First-principles data

* Sr3Ga2SnSi [Imm2]: DFT-r2SCAN largest Sn–ligand distance in the first coordination shell 2.665 Å
* Sn2PtS3Se3 [Cm], +1% isotropic strain within the (001) plane: r²SCAN+rVV10 largest Sn–ligand distance in the first coordination shell 2.700 Å, strain perpendicular to the (001) plane -1.254 %
* Ag2HgSnS3Se [Cm], +2% uniaxial strain along [010]: DFT-r2SCAN largest Sn–ligand distance in the first coordination shell 2.553 Å, strain averaged over the two transverse directions -0.698 %
* BaAg2SnS4 [I222], [010] axis strained uniaxially by -3.6%: DFT-HSE06 largest Sn–ligand distance in the first coordination shell 2.393 Å, strain averaged over the two transverse directions 1.234 %
* GePb2Si2C4Sn [P1], [001] axis strained uniaxially by +0.5%: DFT-HSE06 largest Sn–ligand distance in the first coordination shell 2.263 Å, strain averaged over the two transverse directions -0.101 %
* SnSeS4 [P2/m], under 4 GPa pressure: r²SCAN+rVV10 largest Sn–ligand distance in the first coordination shell 2.543 Å, volumetric strain -9.134 %
* NaAlSnTeSe3 [P1]: DFT-r2SCAN largest Sn–ligand distance in the first coordination shell 2.749 Å
* SnGe5P6 [Cm], under 1.5 GPa pressure: r²SCAN+D3(BJ) largest Sn–ligand distance in the first coordination shell 2.598 Å, volumetric strain -3.729 %